Ta2WMoS8 (space group P3m1), Se substituting for S (site 6 of 8), 1 in 32 by r2SCAN+D3(BJ) -> DOS within ~0.4 eV of EF 0.317 states/eV per atom
scandium gallium aluminum nitride Sc2GaAlN4 (space group P1) by DFT-PBEsol (remark: doubtful: it relaxed to a cell whose proportions differ from the given one's by over 8%) -> theoretical energy gap 0.91 eV
Ba3PdSn3 intermetallic (space group P-1), neutral H interstitial, 28-atom supercell, referenced to the pure elements by PET-OMAD-S (machine-learned potential) -> formation energy E_f -0.32 eV
SnSi4C (100) surface (space group Imm2), 5.4 Å slab by DFT-r2SCAN -> average nearest-neighbor distance 2.129 Å, vertical distance between the film's topmost and bottommost nuclei 4.697 Å, minimum distance between any two atoms 1.391 Å